## reaction Rh(C2H4)2(Cp)* + O* → Rh(C2H4)2* + cyclo[CH(O)CHCHCHCH]* on Rh(100)
r2SCAN+rVV10//rev-vdW-DF2 results
remark: the same calculation in rev-vdW-DF2 missed its lab check; an adsorbate's ring lies on the surface, and has nearly left its metal; the saddle is only one stage's, and another may be higher; DFT didn't follow the whole path
ΔE‡ from the separately adsorbed reactants: 1.43 eV